Compound  Symmetry  Theory  Density [g/cm³]  Energy above competing phases [meV/atom]  Cohesive energy [eV/atom]
CsAg3Se2  C2/m  r2SCAN  6.43  -18  2.93